DFT results

compound; symmetry; case; theory; remark; result
calcium indium selenide (Ca₂In₂Se₅); No. 164; -; PET-MAD-S 1.6+D3(BJ) (machine-learned potential); -; "elastic constant C44 10.11 GPa; VRH Poisson's ratio 0.320"
HfZn3; Pm-3m; -; DFT (PBEsol); -; "density of states N(E) averaged over approximately E_F ± 0.2 eV 0.594 states/eV per atom; Fermi-surface average of v_F 4.925 10⁵ m/s; Hill shear modulus 49.57 GPa; E_Hill 129.9 GPa; elastic constant C11 145.2 GPa; elastic constant C12 98.85 GPa"
Hf-Co-Al compound Hf₂Co₃Al; No. 166; -; DFT (r2SCAN); without LO-TO splitting; highest Γ-point phonon frequency 448 1/cm
Mg-Rh-Zn compound MgRhZn; No. 107; -; PET-OMAD-S (machine-learned potential); -; formation enthalpy -0.4 eV atom⁻¹
KNaCu2Se2; P-3m1; -1% biaxial strain in the (0001) plane; hybrid DFT (HSE06); -; "calculated minimum direct band gap 1.223 eV; E(ε) − E(0) 2.012 meV atom⁻¹; average in-plane stress (tensile positive) -1.468 GPa"
Hf2ZrWN4; P3m1; -; hybrid DFT (HSE06); -; density of states N(E) averaged over approximately E_F ± 0.2 eV 0.197 states/eV per atom
CClN; Pmmn; at 1.5 GPa; rVV10; -; calculated energy gap 5.1 eV
La-Ga compound La₃Ga₂; No. 139; +3% biaxial strain in the (001) plane, other dimensions held; HSEsol; -; frequency of the lowest Γ-point optical mode (negative values denote imaginary frequencies) 41.33 1/cm